We ran r²SCAN+SOC on a neutral lithium interstitial in ordered Zn0.25Cd0.75Te (space group P-43m) (32-atom supercell, elemental reference states) (remark: doubtful: it includes the strain energy of another functional's geometry) and found that its defect formation energy is 0.5 eV. We ran GW (G₀W₀@PBE) on MgZnSiGeO6 (space group R3) and found that its calculated VBM–CBM gap is 5.5 eV.